Relaxed structures from a DFT study of Li on In's site in InAl3P4 (P-43m)

They can include metastable forms and reference structures, such as a clean host or a free molecule. Learned potentials proposed many of the starting structures, and made any amorphous part.

A periodic cell (Al18In5LiP24, charge +3, net moment 1 μB), relaxed in DD-RSH-CAM with forces of up to 0.11 eV/Å left:
48
Lattice="-5.5794 -5.5794 5.5794 -5.5794 5.5794 5.5794 -5.5794 0 -11.1589" pbc="T T T"
P -6.446 -0.849 -9.373
Al -8.318 0.19 -8.298
P -7.081 1.546 -6.849
Al -8.066 -2.481 -5.928
In -11.101 0.031 -5.532
In -5.551 0.021 -5.515
Al -8.363 2.886 -5.427
P -7.074 -1.472 -4.104
P -9.678 1.49 -4.081
P -10.495 -4.91 -3.865
Al -11.299 -2.842 -2.763
Al -8.385 0.009 -2.763
Al -2.783 -0.008 -2.84
Al -10.989 2.852 -2.706
P -7.11 -4.12 -1.528
P -9.721 -1.529 -1.538
P -15.15 -1.432 -1.479
P -4.158 -1.42 -1.51
P -12.538 1.472 -1.539
P -7.021 1.442 -1.441
P -9.624 4.08 -1.258
Al -8.379 -2.791 -0.036
In -11.111 -0.023 -0.03
In -5.57 0.014 0.026
Al -8.286 2.733 0.099
P -7.042 -1.464 1.427
P -9.68 -4.07 1.493
P -12.568 -1.392 1.506
P -9.68 1.416 1.471
P -4.09 1.502 1.456
P -6.979 4.146 1.482
Al -5.545 -2.742 2.721
Al -11.18 2.736 2.74
Al -11.158 -2.774 2.831
Al -14.009 -0.123 2.844
Al -8.356 -0.034 2.779
Al -5.538 2.828 2.775
P -7.065 -4.01 4.048
P -4.118 -1.372 4.034
P -9.692 -1.439 4.131
P -6.95 1.432 4.088
Li -6.184 4.97 4.953
Al -8.616 2.526 5.253
In -11.208 0.015 5.514
Al -8.375 -2.734 5.591
P -7.012 -1.447 7.011
P -9.691 1.474 7.006
Al -8.316 0.049 8.304

A periodic cell (Al18In5LiP24, charge +1, net moment 1 μB), relaxed in DD-RSH-CAM:
48
Lattice="-5.5794 -5.5794 5.5794 -5.5794 5.5794 5.5794 -5.5794 0 -11.1589" pbc="T T T"
P -6.419 -0.848 -9.338
Al -8.325 0.189 -8.324
P -7.123 1.535 -6.831
Al -8.09 -2.482 -5.977
In -11.127 0.018 -5.54
In -5.567 0.013 -5.55
Al -8.445 2.926 -5.52
P -7.099 -1.489 -4.13
P -9.695 1.498 -4.102
P -10.467 -4.883 -3.696
Al -8.405 0.015 -2.788
Al -2.706 0.092 -2.802
Al -11.354 -2.834 -2.737
Al -10.997 2.843 -2.69
P -4.145 -1.416 -1.568
P -12.565 1.446 -1.562
P -7.104 -4.117 -1.509
P -9.753 -1.511 -1.542
P -7.013 1.428 -1.461
P -15.278 -1.338 -1.406
P -9.608 4.034 -1.228
Al -8.415 -2.788 -0.038
In -11.147 -0.016 -0.017
In -5.545 -0.009 0.003
Al -8.245 2.721 0.122
P -7.039 -1.472 1.387
P -4.084 1.492 1.404
P -9.706 -4.104 1.462
P -12.616 -1.414 1.49
P -9.682 1.406 1.468
P -6.964 4.149 1.502
Al -5.629 -2.808 2.742
Al -11.182 2.741 2.73
Al -11.159 -2.775 2.796
Al -8.345 -0.054 2.763
Al -5.435 2.873 2.795
Al -13.998 -0.14 2.894
P -4.148 -1.374 3.998
P -6.937 1.43 4.042
P -6.947 -4.125 4.143
P -9.695 -1.446 4.115
Li -5.944 5.236 5.138
Al -8.592 2.542 5.217
Al -8.327 -2.808 5.492
In -11.18 0.011 5.529
P -7.042 -1.465 6.984
P -9.668 1.499 6.996
Al -8.391 -0.038 8.321

A periodic cell (Al18In5LiP24, charge +2, net moment 2 μB), relaxed in HSE06:
48
Lattice="-5.5794 -5.5794 5.5794 -5.5794 5.5794 5.5794 -5.5794 0 -11.1589" pbc="T T T"
P -6.432 -0.836 -9.358
Al -8.305 0.189 -8.289
P -7.113 1.552 -6.815
Al -8.067 -2.506 -5.943
In -11.114 0.026 -5.525
In -5.572 0.017 -5.546
Al -8.451 2.946 -5.507
P -7.075 -1.485 -4.118
P -9.682 1.496 -4.097
P -10.468 -4.883 -3.754
Al -2.768 -0.02 -2.877
Al -8.395 0.006 -2.783
Al -11.322 -2.851 -2.727
Al -10.994 2.845 -2.702
P -12.545 1.444 -1.553
P -7.095 -4.129 -1.516
P -9.733 -1.519 -1.53
P -4.144 -1.429 -1.531
P -7.012 1.425 -1.456
P -15.304 -1.299 -1.391
P -9.618 4.057 -1.239
Al -8.382 -2.791 -0.043
In -11.129 -0.024 -0.021
In -5.552 0.004 0.003
Al -8.265 2.717 0.103
P -7.029 -1.465 1.409
P -4.092 1.466 1.435
P -9.694 -4.092 1.461
P -12.6 -1.406 1.486
P -9.676 1.398 1.468
P -6.942 4.121 1.477
Al -5.522 -2.752 2.701
Al -11.171 2.729 2.735
Al -11.167 -2.779 2.8
Al -8.339 -0.043 2.781
Al -5.429 2.869 2.812
Al -14.001 -0.135 2.871
P -7.11 -3.98 3.982
P -4.121 -1.375 4.043
P -9.696 -1.449 4.121
P -6.918 1.426 4.057
Li -6.134 5.14 5.05
Al -8.574 2.523 5.235
In -11.187 0.016 5.524
Al -8.377 -2.75 5.593
P -7.009 -1.456 7.01
P -9.654 1.465 6.996
Al -8.368 -0.036 8.346

A periodic cell (Al18In5LiP24, charge +2, net moment 2 μB), relaxed in DD-RSH-CAM:
48
Lattice="-5.5794 -5.5794 5.5794 -5.5794 5.5794 5.5794 -5.5794 0 -11.1589" pbc="T T T"
P -6.433 -0.838 -9.358
Al -8.303 0.187 -8.291
P -7.118 1.558 -6.821
Al -8.072 -2.509 -5.943
In -11.121 0.028 -5.527
In -5.576 0.017 -5.546
Al -8.449 2.95 -5.506
P -7.081 -1.491 -4.116
P -9.681 1.5 -4.098
P -10.463 -4.878 -3.766
Al -2.767 -0.025 -2.875
Al -8.394 0.009 -2.784
Al -5.585 2.798 -2.778
Al -11.32 -2.85 -2.73
Al -10.994 2.847 -2.704
P -12.545 1.447 -1.556
P -7.1 -4.129 -1.52
P -9.726 -1.522 -1.535
P -4.142 -1.434 -1.534
P -7.012 1.426 -1.456
P -15.302 -1.292 -1.387
P -9.618 4.054 -1.239
Al -8.383 -2.795 -0.041
In -11.128 -0.026 -0.023
In -5.548 0.004 0.006
Al -8.268 2.713 0.103
P -7.028 -1.471 1.411
P -4.087 1.472 1.442
P -9.692 -4.095 1.465
P -12.599 -1.408 1.491
P -9.678 1.399 1.474
P -6.946 4.113 1.479
Al -5.519 -2.754 2.7
Al -11.175 2.729 2.738
Al -8.338 -0.045 2.779
Al -5.427 2.873 2.815
Al -14.005 -0.137 2.87
P -7.106 -3.984 3.983
P -4.122 -1.373 4.04
P -6.922 1.432 4.05
P -9.698 -1.447 4.12
Li -6.135 5.142 5.054
Al -8.57 2.527 5.237
In -11.189 0.019 5.529
Al -8.377 -2.751 5.59
P -7.015 -1.46 7.013
P -9.646 1.469 6.997
Al -8.368 -0.034 8.347
